Computed values

crystal  functional  remark  ΔE (surface-bond-breaking vs lowest-energy intact configuration) [eV]
cluster of 2 tungsten atoms on hydroxylated monoclinic HfO₂(1̄11) with terminal and bridging OH densities of 2.3 and 2.3 per nm²  r²SCAN+rVV10  this method missed its lab check; reactions weren't searched for, so a lower one may exist  -0.26
gold cluster (n = 3) on a bare InP(110) substrate  r²SCAN+rVV10  this method missed its lab check; reactions weren't searched for, so a lower one may exist  0.08
4-atom Re cluster on the β-Si₃N₄(101̄0) surface terminated by 4.5 NH₂ and 4.5 NH per nm²  r²SCAN+rVV10  this method missed its lab check; reactions weren't searched for, so a lower one may exist  -0.87
Co_2 on the (101) surface of α-cristobalite SiO₂ bearing 4.9 Cl atoms per nm²  r²SCAN+rVV10  this method missed its lab check; reactions weren't searched for, so a lower one may exist  -2.16
cluster of 6 indium atoms on an octahedrally coordinated (1T) SnS₂ monolayer  r²SCAN+rVV10  this method missed its lab check; reactions weren't searched for, so a lower one may exist  -0.62
Nb_4/c-TaN(100) (clean surface, distorted cubic substrate)  DFT (PBEsol)  a soft, vacancy-free slab, unlike the real crystal; the same calculation in r2SCAN+rVV10 missed its lab check; reactions weren't searched for, so a lower one may exist  -0.34
a 5-atom W cluster on bare monoclinic ZrO2(-111)  r²SCAN+rVV10  this method missed its lab check; reactions weren't searched for, so a lower one may exist  -0.14
adsorbed Mg_6 cluster on the clean (001) surface of C54-type TiSi₂  r²SCAN+rVV10  the thin slab distorts; the surface is metastable, as it has a lower form; this method missed its lab check; reactions weren't searched for, so a lower one may exist  -0.53
cluster of 6 tantalum atoms on adsorbate-free CoSi₂(111) whose surface is a Si-Co-Si trilayer  r²SCAN+rVV10  this method missed its lab check; reactions weren't searched for, so a lower one may exist  0.05